crystal; symmetry; system; functional; remark; result
the aqueous equilibrium [In(NH3)5(H2O)]³⁺ + NH3 ⇌ [In(NH3)6]³⁺ + H2O; -; -; r2SCAN-D4/SMD//B3LYP-D4 with 12 explicit outer waters; "the same calculation in ωB97M-V/SMD missed its lab check; the method's mean absolute error on like measurements is 1.9 log units"; binding constant expressed as log10 K at 25 °C 1.3
(010)-oriented monoclinic HfO2 between two (001)-oriented TiN electrodes; -; "added Ti atom (bonded to 5 O at 1.79 to 2.16 Å; 3.3 Å into the monoclinic HfO2(010) from the electrode's outer plane) at Ti on Hf's site (3.3 Å into the monoclinic HfO2(010) from the electrode's outer plane) in a stack"; LAK ΔSCF on r2SCAN geometries; "atoms' shifts narrowly missed their lab check; one small model of the interface; the stack has a lower, rebuilt form; includes a wider rearrangement of the stack; a final state screened by an electron from the metal, up to 1 eV under the poorly screened one"; "Ti 2p3/2 core-level binding energy referenced to E_F and calibrated against one experimental peak 456.35 eV; Ti 2p core-level shift relative to the mean binding energy inside the defect-free electrode 1.39 eV"
reaction Co(CH2CHCH2)(CO)3* → Co(CH2CHCH2)(CO)2* + CO* on Co/Si-terminated CoSi(100) precovered with 3.8 CO per nm²; -; cell cross-section 1.56 nm^2; rev-vdW-DF2; "this method missed its lab check on clean surfaces' barriers; the barrier may be too high, as the path starts above the reactants' lowest state; an earlier saddle may be higher"; "activation energy from the adsorbed reactant 0.57 eV; apparent activation energy relative to the gas-phase reactant -1.63 eV"
second transition state in the aqueous cleavage of the Si-B bond of SiH2(OH)-BH3⁻ (a cluster model of boron-doped silicon) by OH⁻; -; "3 further explicit waters, etchant at 1 mol/L, direct path with no adduct; at this point: Si-O forms, Si-B breaks and H transfer"; B3LYP-D4/C-PCM; continuum solvation is poor at so high a charge; "Si–B distance to the leaving group 2.568 Å; magnitude of the imaginary vibrational frequency 69 1/cm; d(Si–O) of the forming bond 2.765 Å; ∠(forming bond, bond to LG) 150 °"
gallium antimonide-I; -; H_i–H_i, most stable geometry for each charge state; HSE06 hybrid DFT; not checked against measurements; "relaxation volume in charge state 0 6.7 Å3; slope of the defect formation energy versus biaxial strain in the (001) plane (tensile positive) for charge state 0 -26 meV/%; formation energy change per unit tensile strain under [110] uniaxial stress, defect charge 0 -13 meV/%"
a-InGaZnO4 (cooling rate 3 K/ps); -; "Ga atom (bonded to 5 O; 2.43 Å from the defect) at interstitial H (charge -1; as a hydroxyl; nearest metals Ga at 2.4 Å, Ga at 2.4 Å, In at 2.6 Å, In at 2.7 Å and In at 2.9 Å)"; r2SCAN meta-GGA; "not checked against measurements; a learned potential made the glass; metals trap two of the electrons, and in HSE06 such forms are almost never as stable as charge +1; without the cell's charged background, about 0.2 eV higher per unit of positive charge; with the core hole its sign may differ"; "initial-state Ga 1s core-level shift (CLS) from the mean Ga binding energy in the defect-free film 0.14 eV; change in the atom's initial-state Ga 1s binding energy on introducing the defect -0.04 eV"
CHNH* → CNH* + H* on Mo(111); -; -; rev-vdW-DF2; this method missed its lab check; activation energy from the adsorbed reactant 0.32 eV
Si(100)-(2×1), with one H on each dimer atom; -; band of the antisymmetric C-H stretch of CH3 bonded to C (2 modes per cell) at the reacting site after the step Si-H* + Si(nPr)(OMe)3 → Si-Si(nPr)(OMe)2* + MeOH, 1.2 nm² cell; r2SCAN+rVV10; the product may have lower forms; "mean length of the bonds involved in the stretch 1.094 Å; axial component of the bond's Cartesian interatomic force constant 29.6 eV/Å²"
α-cristobalite SiO2(101) surface with 4.9 single silanols/nm²; -; etch step (*O)3SiCl + HF(g) → (*O)2SiClF + *OH (HF breaking the Si-O back bond), supercell cross-section 1.63 nm²; rev-vdW-DF2//r2SCAN+rVV10; not checked against measurements; "adsorption energy E_ads before reaction (negative = exothermic) -0.60 eV; ΔE_rxn from isolated reactants to product 0.67 eV; reaction energy at the most favourable site found (product relative to separated reactants) -0.35 eV"
hydroxylated m-ZrO2(-111), bridging OH coverage 4.5 nm⁻²; -; "H2O adsorbed on a full inhibitor layer of (dimethylamino)trimethylsilane (bound by SiMe3(NMe2) + H* → SiC3H9* + C2H7N; 3.0 per nm²), 1.33 nm² surface unit cell, gas-phase pressure of 10 Pa"; transition-state theory on r2SCAN+rVV10; this method missed its lab check on layers' densities and losses; log₁₀ of the equilibrium fractional surface coverage of the undissociated molecule at 250 °C, reactions excluded -4.3
PZT 50/50 (Pb2ZrTiO6); R3m, #160; Hf_Ti; DD-RSH-CAM; -; lowest stable charge state q 0.00 e
amorphous In-Ga-O with In:Ga = 1:1; -; "O atom (neighbours Ga at 1.97 Å (which has 3 O), Ga at 1.98 Å (6 O), In at 2.08 Å (5 O), Ga at 2.28 Å (5 O); 2.54 Å from the defect) at an O vacancy holding two H (charge 0; as two H on metals; the missing O was bonded to 1 In and 2 Ga; nearest metals Ga at 1.9 Å, Ga at 2.0 Å, In at 2.2 Å, In at 3.5 Å and Ga at 3.7 Å)"; r2SCAN ΔSCF; "not checked against measurements; a learned potential made the glass"; XPS chemical shift ΔE_b of the O 1s level relative to its mean in the defect-free film 0.39 eV
substitutional P on Al sites at the RuAl(110)/TiN(111) interface (Ti-terminated TiN); -; solute replacing the most compressed Al atom, one per 1.64 nm², 13:21 surface-cell coincidence, 11.3° rotation, strain on TiN 1.7% and -1.2%; r2SCAN meta-GGA; "not checked against measurements; an idealized interface, with no sites tried inside the TiN"; E_seg vs. substitutional solute in bulk RuAl (E_seg < 0: segregation favored) 0.40 eV
wz-Al0.75Sc0.25N containing compensating V_cation (2.08% of cation sites) and V_N (2.08% of N sites); -; zero stress, one Al35Sc12N47 special quasirandom structure (SQS), single-domain; r2SCAN+rVV10; -; "d33 18.8 pm/V; d31 -6.3 pm/V; d15 -2.2 pm/V; clamped-film piezoelectric coefficient d33,f along c 11.80 pm/V"
CHC adlayer on the Ru(10-15) surface; -; cell cross-section 1.35 nm^2; r2SCAN+rVV10//rev-vdW-DF2; at best metastable in rev-vdW-DF2; mean energy of formation per adsorbate from CH4(g) and H2(g) at 10.3 per nm² 2.63 eV
beta-silicon nitride; P6_3/m, #176; O_i–P_Si, most stable geometry for each charge state; HSE06 hybrid DFT; not checked against measurements; "(0/1-) thermodynamic transition level above the valence band edge 1.62 eV; pressure coefficient of the (0/-1) transition level relative to the valence band maximum 0 meV/GPa; pressure coefficient of the (0/-1) transition level relative to the conduction band, as depth below the CBM 14 meV/GPa"
tricarbonyl(2,3-dimethylbutadiene)ruthenium adsorbed on TiN(111), with a full layer of NH in the places of the next N; -; 1.08 intact molecules per nm²; r2SCAN+rVV10; an idealized termination; minimum H-bond length, surface N-H···O (H···acceptor distance) 2.28 Å
ordered Hf0.5Zr0.5O2; Pc, #7; Ti_i migration, an ordered alloy, path: the lowest for long-range travel along one line, charge +2; r2SCAN meta-GGA; "depends on the cell's size; a change of spin could lower the barrier; not checked against measurements"; E_mig 2.93 eV
an isolated pair of neutral Ag and Cd atoms; -; lowest electronic state found; scalar-relativistic r2SCAN; -; "energy spacing of the two most stable electronic configurations identified at an interatomic distance of 1.3 Å 0.49 eV; energy spacing of the two most stable electronic configurations identified at an interatomic distance of 1.4 Å 0.30 eV; energy spacing of the two most stable electronic configurations identified at an interatomic distance of 1.5 Å 0.69 eV; energy spacing of the two most stable electronic configurations identified at an interatomic distance of 1.6 Å 0.95 eV"
otherwise clean Si0.5Ge0.5(001)-2×1, strained to the lattice of Si (−2.0%); -; reaction H* + H* → H2(g) (recombinative desorption) at the two atoms of one dimer (Si-H and Ge-H), 2.36 nm² cell; r2SCAN+rVV10; "this method missed its lab check on barriers; a higher saddle may lie on the way; one random arrangement of the alloy; other bonds change too; the reference surface relaxed to a lower form; the surface rearranged as it relaxed"; "energy barrier 2.09 eV; backward barrier from the adsorbed products 0.49 eV"
bare (111) face of copper; -; H2 adsorbed, 0.88 nm² surface unit cell, gas-phase pressure of 10 Pa; transition-state theory on r2SCAN+rVV10; -; log₁₀ of the equilibrium fractional surface coverage of the undissociated molecule at 250 °C, reactions excluded -6.6
gaseous SiF3; -; -; ωB97X-D3(BJ); -; net dipole moment 1.17 D
ScF3(100), fivefold site; -; reaction Sc(CO)* + CO(g) → Sc(CO)2* at a top Sc atom (originally bonded to 5 F), 1.62 nm^2 surface supercell; r2SCAN+rVV10; "not checked against measurements; a state may be metastable"; reaction energy for uptake of the ligand 0.38 eV
orthorhombic (Pca2_1) Hf0.5Zr0.5O2(001) ferroelectric capacitor with Ti-terminated TiN(111) electrodes at zero bias; -; 8 cation planes thick, ordered alloy, rock-salt TiN strained to fit the film, abrupt single-domain model, polarization counted from cubic fluorite, polarized from bottom to top, with one O vacancy between cation planes 7 and 8 from the bottom, on a site that is fourfold in the bulk, one per 79 Å², neutral cell, planes counted from the interface that the polarization points away from; r2SCAN+rVV10; "not checked against measurements; the film became distorted at an interface"; "mean QTAIM charge of the cations in cation plane 1 2.19 e; mean QTAIM charge of the cations in cation plane 2 2.67 e; mean QTAIM charge of the cations in cation plane 3 2.67 e; mean QTAIM charge of the cations in cation plane 4 2.67 e; mean QTAIM charge of the cations in cation plane 5 2.67 e; mean QTAIM charge of the cations in cation plane 6 2.64 e"
a-Ga2O3; -; "Ga atom (neighbours O at 1.88, 1.88, 1.91, 2.02 and 2.12 Å; nearest metal Ga at 2.98 Å; 2.51 Å from the defect) at interstitial H (charge 0; as H on metal; nearest metals Ga at 1.8 Å, Ga at 2.5 Å, Ga at 2.5 Å, Ga at 2.8 Å and Ga at 3.0 Å)"; LAK on r2SCAN geometries; "a learned potential made the glass; the isotropic part lacks core polarization; this form is never the stable one in HSE06"; "⁶⁹Ga Fermi-contact hyperfine constant -36.4 MHz; principal value of A(⁶⁹Ga) with the smallest magnitude -35.1 MHz; principal value of A(⁶⁹Ga) with the second-largest magnitude -36.5 MHz; largest-magnitude principal value of the ⁶⁹Ga hyperfine tensor -37.6 MHz"
O-vacancy defect near the interface of an amorphous Al2O3 film on amorphous In3GaZn2O8; -; layer: amorphous Al2O3, distance from interface 1: 4.2 Å, bonded atoms: 3 Al; TASK; "one site in one model; shallow levels aren't counted; a lower structure may be missing"; stable charge state across the a-In3GaZn2O8 band gap 2 e
amorphous In-Ga-O with In:Ga = 2:1; -; "Ga atom (bonded to 4 O; to 5 O without the defect; 2.49 Å from the defect) at an O vacancy (charge 0; the missing O was bonded to 1 In and 2 Ga; nearest metals In at 1.7 Å, Ga at 1.8 Å, Ga at 2.5 Å, Ga at 3.3 Å and In at 3.4 Å)"; HSE06 on r2SCAN geometries; "such values missed their lab check; a learned potential made the glass; includes a lasting rearrangement of the glass"; ⁷¹Ga quadrupole coupling C_Q (eQV_zz/h) 22.1 MHz
CuAu-ordered Ga0.5Al0.5As; -; B_i, atomically ordered alloy; HSE06 hybrid DFT; "a lower state may be missing; this method missed its lab check"; "(1+/1-) thermodynamic transition level above the valence band edge 1.29 eV; (1+/1-) thermodynamic transition level below the conduction band edge 0.55 eV"
dissociation of TaOBr2 into TaOBr and Br in the gas phase; -; -; CCSD(T)//ωB97X-D3(BJ); "not checked against measurements; a ground state's spin is unsure"; bond cleavage energy at 0 K 4.59 eV
interstitial H in non-crystalline In-Zn oxide of metal ratio In:Zn = 1:3; -; mean of 3 sites, hydroxyl O bonded to 1 In + 1 Zn, E_F = E_CBM, relative to ½H2; HSE06 hybrid DFT; "a learned potential made the glass; not checked against measurements"; formation energy at charge +1 -1.11 eV
ScRu3C; Pm-3m; -; r2SCAN+SOC + Boltzmann transport; the same calculation in r2SCAN missed its lab check; "EMFP at 295 K (ρλ product / phonon-limited resistivity) 9.67 nm; current-weighted electron MFP at 295 K 11.8 nm"
the intermediate in the aqueous cleavage of the Ge-Si bond of GeH(SiH3)2-SiH3 (a cluster model of SiGe) by F⁻; -; "3 further explicit waters, etchant at 1 mol/L, direct path with no adduct; at this point: with the bond broken and a new group on the center"; ωB97M-V/SMD//B3LYP-D4; -; "partial charge on the central Ge from IAO population analysis 0.51 e; charge of the departing Si atom in the intrinsic atomic orbital basis -0.29 e"